Simulation summary

r2SCAN run on Sc2GeTe4 in C2/m, neutral Te vacancy finished: change of the net moment by a vacancy = 0.00 μB
the RPA on parting layers (on PBEsol's orbitals, with r²SCAN+D4's spacing and relaxation) run on ClO₃SbTe in Pnma finished: exfoliation energy by the RPA = 31.2 meV/Å²
PBEsol run on HfN₂Ti₂ in Immm finished: volume = 12 Å³/atom
r2SCAN run on FeCoSi2 in P21 finished: largest atomic moment = 0.74 μB, magnetisation = 0.28 T, size of the spin polarisation at Fermi level = 43 %, lead of parallel spins over the best other order = 24 meV per magnetic atom
r2SCAN run on AgLaPb in P6₃mc finished: density = 9.10 g/cm³, energy above competing phases = -61 meV/atom, cohesive energy = 3.82 eV/atom, states at Fermi level = 0.07 per eV per atom
r²SCAN+D4 run on ErISe in Pmmn finished: shear modulus = 15 GPa, Young's modulus = 35 GPa
r²SCAN+U run on CrCu₈Nb₄O₃₂Sr₈Y₃ in P1 finished: bulk modulus = 134 GPa
r2SCAN run on CoSi₁₁Y₂₀ in Amm2 finished: net moment = 0.0 μB/atom
r2SCAN run on Nb6OsAl in Pm-3, (110) surface finished: surface energy = 2.8 J/m2
r2SCAN run on B₃CoMn in Cmcm, (131) surface plane (remark: on (131), next to B and Co) finished: energy of H2O's fragments side by side in r2SCAN = -1.39 eV
r2SCAN run on Ta2WSn in P42/mmc, (111) surface finished: work function = 4.1 eV
HSE06 with spin-orbit coupling run on BiS₃Sc in Pnma finished: computed band gap = 1.8 eV